Calculated properties

According to GGA-PBEsol, VCrPt2 [P4/mmm] (2 + 2 superlattice) has a DOS within ~0.4 eV of E<sub>F</sub> of 1.023 states/eV per atom, a degree of spin polarisation around E<sub>F</sub> of 15.55 % and a largest single-site spin moment (m<sub>max</sub>) of 0.636 μB.
At the r²SCAN level, Sr<sub>3</sub>Pb<sub>3</sub>Sn<sub>2</sub>O<sub>2</sub> [#166] (SL with (m, n) = (1, 1)) shows a DOS within ~0.4 eV of E<sub>F</sub> of 0.264 states/eV per atom.
According to r²SCAN, LaTa<sub>2</sub>Sn<sub>2</sub> [#139] has a DOS within ~0.4 eV of E<sub>F</sub> of 0.370 states/eV per atom.
According to r²SCAN, Y<sub>4</sub>AlGaSn<sub>4</sub> [#47] (SL with (m, n) = (1, 1)) has a DOS within ~0.4 eV of E<sub>F</sub> of 0.441 states/eV per atom.
At the GGA-PBEsol level, Hf<sub>2</sub>AuAl [#139] shows a DOS within ~0.4 eV of E<sub>F</sub> of 0.820 states/eV per atom.
At the LDA level, Y<sub>6</sub>AsPTe<sub>4</sub> [#10] (SL with (m, n) = (1, 1)) shows a DOS within ~0.4 eV of E<sub>F</sub> of 0.498 states/eV per atom.
According to TM, ZrSe<sub>2</sub> [#160] has a DOS within ~0.4 eV of E<sub>F</sub> of 0.520 states/eV per atom.
At the rMS-RPBEl level, Sn<sub>3</sub>Te [#123] (remark: doubtful) shows a DOS within ~0.4 eV of E<sub>F</sub> of 0.481 states/eV per atom.
According to LDA (VWN), Zn<sub>2</sub>Si [#225] has a DOS within ~0.4 eV of E<sub>F</sub> of 0.234 states/eV per atom.
According to vdW-DF-C09, Y<sub>5</sub>B [#166] has a DOS within ~0.4 eV of E<sub>F</sub> of 1.529 states/eV per atom.
At the OFR2 level, MgCdY6Al4 [P4/mmm] (2 + 2 superlattice) shows a DOS within ~0.4 eV of E<sub>F</sub> of 0.566 states/eV per atom.
At the MN15-L level, PdB [#62] shows a DOS within ~0.4 eV of E<sub>F</sub> of 0.356 states/eV per atom.